Computed values

formula, space group, functional, atomic volume [Å³/atom]
InAlPAs, R3m, MACE-MPA-0 (machine-learned potential), 25
GaAlN2, R-3m, PBE, 9